Calculated properties

- orthorhombic ZnBeTe2 in Pmc21: PBEsol+D3(BJ) electron effective mass 0.31 m₀
- monoclinic ordered CsRhSe1.5S0.5 in Cm: r2SCAN (remark: doubtful) electron effective mass 0.36 m₀
- Zn2SnGeW2O12 in P-3: r2SCAN electron effective mass 1.31 m₀
- rhombohedral ZrLa2SrO6 in R3: PBEsol electron effective mass 0.62 m₀
- monoclinic ordered CdSnP1.5Sb0.5 in C2: r2SCAN electron effective mass 0.04 m₀
- rhombohedral SnCu2Cl6 in R3, 2D slab, 4 layers: HISS electron effective mass 0.62 m₀
- Al3Ga3PAs5 in R3: PBEsol electron effective mass 0.09 m₀
- trigonal Ba3As2O2Se6 in P-3m1: HSE06 electron effective mass 0.33 m₀
- Ge2Sb4STe7 in Pm: r2SCAN (remark: doubtful) electron effective mass 0.25 m₀
- monoclinic GaIn2Al3P4As2 in Cm: r2SCAN (remark: doubtful) electron effective mass 0.17 m₀
- rhombohedral ZrSHCl in R3m, 2D slab, 2 layers: PBEsol electron effective mass 3.18 m₀
- rhombohedral Zr2HfS3Se3 in R3: r²SCAN+D3(BJ) electron effective mass 0.61 m₀
- monoclinic InLuI6 in C2, 2D slab, 1 layer: HSE06+D3 (remark: doubtful) electron effective mass 0.76 m₀
- tetragonal Ni4Zr3As2Sb2 in I-42m: GAM electron effective mass 0.40 m₀
- monoclinic Mg3SeS2 in Pm: r2SCAN electron effective mass 0.26 m₀
- monoclinic SnZrS4 in C2/m, 2D slab, 2 layers: TASK electron effective mass 0.78 m₀